Simulation summary

formula, symmetry, case, theory, remark, result
BaPt2Au3, "P6/mmm, hexagonal", "neutral barium vacancy, pure-element reservoirs, 36-atom supercell", DFT-PBEsol, doubtful: two programs disagree under PBEsol, ΔEf 4.8 eV
IrCoAl2, "P4/mmm, tetragonal", "(110) facet, 4.1 Å thick", hybrid DFT (HSE06), -, workfunction 4.7 eV